Simulation summary

Compound & Functional & E$_{seg}$ (bulk → site) [eV] & Electron injection barrier shift [eV] \\
\hline
P for Si in plane 4 (site 1, with 1 Ge and 3 Si as neighbours) at a contact of amorphous Ti0.50(Si,Ge)0.50 on Si0.5Ge0.5, sample 2 & r²SCAN (unrelaxed) & -0.171 & -0.438 \\
in-film In-on-Si substitution with 8 Ti and 2 Si neighbours at the a-Ti$_{0.50}$Si$_{0.50}$-on-Si contact (site 22, wide sample 4) & HSE06 + SOC & -0.646 & -0.00902 \\